Calculated properties

| formula | case | functional | remark | ΔE_a,app (covered − clean), with gas-phase reference states [eV] |
|---|---|---|---|---|
| reaction Ru(cymene)(chd)* → Ru(cyclo[C(CH(CH3)2)CHCHC(CH2)CHCH])(chd)* + H* on Ru(0001) precovered with 7.5 O per nm² | 1.59 nm² cell, chd: 1,3-cyclohexadiene, cymene: p-cymene | RPBE//rev-vdW-DF2 | it binds differently on the clean surface | 0.06 |
| the reaction Ir(C2H4)2(acac)* → Ir(CH3C(O)CC(CH3)O)(C2H4)2* + H* on Ir(111) precovered with 7.4 Si per nm² | 1.61 nm² cell, acac: acetylacetonate | RPBE//rev-vdW-DF2 | the clean surface's value is doubtful | -0.72 |